First-principles data

Q: What does r²SCAN+rVV10 with HSE06 band edges give for interstitial O in gamma-InSe (R3m) (remark: a further charge may be stable; a lower state may be missing)?
A: The only stable charge state q is 0.00 e.

Q: What does DD-RSH-CAM give for interstitial O in diamond cubic Si (Fd-3m) (remark: a further charge may be stable; a lower state may be missing; this method missed its lab check)?
A: The only stable charge state q is 0.00 e.

Q: What does r²SCAN+rVV10 with HSE06 band edges give for W<sub>Mo</sub> in 3R-MoS<sub>2</sub> (remark: a further charge may be stable)?
A: The only stable charge state q is 0.00 e.

Task: estimate the DD-RSH-CAM result for Pd<sub>i</sub> in 2H-WS<sub>2</sub> (P6<sub>3</sub>/mmc) (remark: a lower state may be missing; a further charge may be stable; this method missed its lab check).
Answer: only stable charge state q 0.00 e

Task: estimate the DD-RSH-CAM result for Ti<sub>Ge</sub> in ordered Ge<sub>0.25</sub>Si<sub>0.75</sub> (P-4m2) (ordered alloy) (remark: this method missed its lab check).
Answer: only stable charge state q 0.00 e

Task: estimate the r²SCAN with HSE06 band edges result for Mg on Cd's site in zinc-blende CdS (F-43m).
Answer: only stable charge state q 0.00 e

Q: What does r²SCAN with HSE06 band edges give for Ga on In's site in wurtzite InN (P63mc) (remark: this method missed its lab check)?
A: The only stable charge state q is 0.00 e.

Q: What does r²SCAN with HSE06 band edges give for B<sub>Al</sub> in B3 AlP?
A: The only stable charge state q is 0.00 e.